a Si dangling bond (backed by three O) with added SH near the interface of SiO2 on Si(001), 3.1 Å into the amorphous SiO2 from interface 1; HISS (remark: one site in one model; the site was built around H, so may be tight; a lower structure may be missing; not checked against measurements); passivation reaction energy (negative if exothermic) exchanging atoms with orthorhombic S8 and H2 molecules (Fermi level at mid-gap of Si): -2.91 eV; energy change on passivation by H2S, giving off 1/2 H2, with the Fermi level at the centre of the silicon band gap (negative if energy is released): -2.41 eV
C dangling bond (backed by three Si) with added SH near the interface of SiO2 on the polar faces of 4H-SiC, 0.9 Å from the SiO2/4H-SiC(000-1) C-face interface (interface 2), on the 4H-SiC side; r2SCAN (remark: one site in one model; the site was built around H, so may be tight; a lower structure may be missing; not checked against measurements); passivation reaction energy (negative if exothermic) exchanging atoms with orthorhombic S8 and H2 molecules (Fermi level at mid-gap of 4H-SiC): -0.28 eV; passivation reaction energy (negative if exothermic) from H2S, releasing 1/2 H2 (Fermi level at mid-gap of 4H-SiC): 0.00 eV